Computed values

1. FNSr2 [Fd-3m], N_F center, in the growth that favours it most: r2SCAN with HSE06 band edges (remark: further charges may be stable) defect formation energy of the -1 charge state for E_F at the valence band edge 2.46 eV, defect formation energy of the -2 charge state for E_F at the valence band edge 3.75 eV
2. S5SeSr6 [C2/m], Se_i center, in the growth that favours it most: r2SCAN+rVV10 with HSE06 band edges defect formation energy of the +1 charge state for E_F at the valence band edge 1.22 eV, defect formation energy of the 0 charge state for E_F at the valence band edge 1.62 eV, defect formation energy of the -2 charge state for E_F at the valence band edge 8.14 eV
3. Aurivillius-phase Bi2O9W2 [Pbcn], C_O center, site 8d at 0.25 0.01 0.41, in the growth that favours it most: r2SCAN with HSE06 band edges (remark: further charges may be stable) defect formation energy of the +2 charge state for E_F at the valence band edge -0.36 eV
4. Ba2Ge2MgO7 [P-42_1m], Ni_Mg center, in the growth that favours it most: r2SCAN with HSE06 band edges defect formation energy of the 0 charge state for E_F at the valence band edge 0.48 eV
5. Bi4V2O11 [P-1], Sn on Bi's site, site 2i at 0.26 0.09 0.35, in the growth that favours it most: r2SCAN with HSE06 band edges (remark: further charges may be stable) defect formation energy of the +1 charge state for E_F at the valence band edge -0.81 eV
6. Ba2GaNbO6 [Fm-3m], Nb_Ga center, in the growth that favours it most: r2SCAN with HSE06 band edges (remark: further charges may be stable) defect formation energy of the +2 charge state for E_F at the valence band edge -6.58 eV, defect formation energy of the +1 charge state for E_F at the valence band edge -2.70 eV, defect formation energy of the 0 charge state for E_F at the valence band edge 1.25 eV, defect formation energy of the -1 charge state for E_F at the valence band edge 5.25 eV
7. Ca4N4Si [P2_1/c], S_N center, site 4e at 0.4 0.53 0.6, in the growth that favours it most: r2SCAN with HSE06 band edges (remark: further charges may be stable) defect formation energy of the +1 charge state for E_F at the valence band edge -0.20 eV
8. NiAs-type BaO [P6_3/mmc], Ni_Ba center, in the growth that favours it most: r2SCAN with HSE06 band edges defect formation energy of the +2 charge state for E_F at the valence band edge 0.05 eV